First-principles data

## gas-phase reaction Hf(CH3O)(MeCp)2(CH3) + cyclo[NHSiH2NHSiH2] → Hf(NHSiH2NHSiH2OCH3)(MeCp)2(CH3), second reactant: a molecular model of a silazane ring of two Si; surface modeled: silicon nitride
ωB97X-D3(BJ) results
remark: a structure keeps a stray imaginary mode
separation between the Si and N atoms of the second reactant's reacting bond: 1.73 Å
second-reactant Mayer bond order for the Si–N bond that undergoes reaction: 1.05
second reactant's Hirshfeld charge on the reaction-site silicon atom: 0.42 e

## fourth transition state in the aqueous cleavage of the Si-N bond of Si(NH2)(OH)2-NHSiH3 (a cluster model of silicon nitride) by HF, 3 further explicit waters, etchant at 1 mol/L, associative path; at this point: Si-N breaks
B3LYP-D4/C-PCM results
d(Si–N) for the bond to the leaving group: 2.444 Å
magnitude of the imaginary vibrational frequency: 154 cm^-1